Calculated properties

pair of neutral B and Pt atoms in vacuum, lowest electronic state found, head-on collision, vs. center-of-mass energy | scalar-relativistic r²SCAN (remark: not checked against measurements) | closest-approach distance at 300 eV 0.625 Å | closest-approach distance at 1000 eV 0.4234 Å | closest-approach distance at 3000 eV 0.2773 Å
ligand redistribution ZrCl$_{4}$(g) + SiH(CH$_{3}$)$_{3}$(g) → ZrHCl$_{3}$(g) + SiCl(CH$_{3}$)$_{3}$(g) | transition-state theory with Eckart tunneling on ωB97M-V//ωB97X-D3(BJ) (remark: not checked against measurements) | base-10 logarithm of the high-pressure-limit probability of reaction per collision at 100 °C -17.9 | base-10 logarithm of the high-pressure-limit probability of reaction per collision at 200 °C -15.2 | base-10 logarithm of the high-pressure-limit probability of reaction per collision at 300 °C -13.5 | base-10 logarithm of the high-pressure-limit probability of reaction per collision at 400 °C -12.3
SiH$_{3}$ adlayer on the Co/Si-terminated CoSi(100) surface, 1.17 nm² of surface per periodic cell | rev-vdW-DF2 | work function at an adsorbate density of 4.3 nm⁻² 4.65 eV | q$_{Bader}$ per adsorbate (average, 4.3 nm⁻²) 0.07 e | work function at an adsorbate density of 5.1 nm⁻² 4.66 eV | q$_{Bader}$ per adsorbate (average, 5.1 nm⁻²) 0.07 e | work function at an adsorbate density of 6.0 nm⁻² 4.64 eV | q$_{Bader}$ per adsorbate (average, 6.0 nm⁻²) 0.08 e
magnesia (MgO) in Fm$\bar{3}$m, #225, Na$_{\mathrm{i}}$ diffusion, path: the lowest for long-range travel, charge +1 | PBEsol (remark: not checked against measurements) | barrier height for migration 0.31 eV
bare W(110), reaction SiH3(NSi2H6) → SiH2(NSi2H6)* + H*, 1.13 nm² cell | r²SCAN+rVV10 | d$_{TS}$(Si–H) of the bond cleaved in the reaction 1.90 Å | lower limit of the transition-state imaginary frequency 291 cm⁻¹ | ZPE(TS) − ZPE(separated reactants) -0.16 eV
slab model of the orthorhombic Pbcn Hf$_{0.5}$Zr$_{0.5}$O$_{2}$ (011) surface (free-standing, 12 cation layers), Miller indices referred to a 4.9 × 5.7 × 5.2 Å cell, alternating Hf and Zr planes, clean surface | r²SCAN+rVV10 (remark: not checked against measurements) | surface energy per unit area (mean of both faces) 1.94 J/m² | E$_{rel}$ (reference: bulk monoclinic P21/c) 516.7 meV per cation | E(parent bulk) − E(monoclinic P21/c bulk) 131.9 meV per cation | absolute value of the vacuum-level discontinuity across the film 0.39 eV
ruthenium metal (Ru) in P6$_{3}$/mmc, #194, (30$\bar{3}$2) slab, vicinal, unreconstructed, terrace plane: (10$\bar{1}$1), terrace termination: short d$_{12}$, edge termination: lowest PBEsol energy, min. CN: 8 (Ru) | PBEsol (remark: not checked against measurements) | surface energy per unit area 3.45 J/m²
low-density amorphous InGaZnO$_{4}$ (5.53 g/cm³), O atom (of a hydroxyl; neighbours Zn at 2.03 Å (which has 4 O), Zn at 2.05 Å (4 O), In at 2.47 Å (6 O); H at 0.968 Å; 0.97 Å from the defect) at interstitial H (charge +1; as a hydroxyl; nearest metals Zn at 2.5 Å, Zn at 2.5 Å, In at 2.8 Å, Zn at 3.4 Å and In at 3.5 Å) | r2SCAN (remark: not checked against measurements; a learned potential made the glass; without the cell's charged background, about 0.2 eV higher per unit of positive charge; with the core hole its sign may differ) | initial-state oxygen 1s core-electron binding energy minus its mean value in the film without defects 0.98 eV | ΔE$_{B}$(O 1s, initial state) with respect to the same site in the defect-free cell 2.10 eV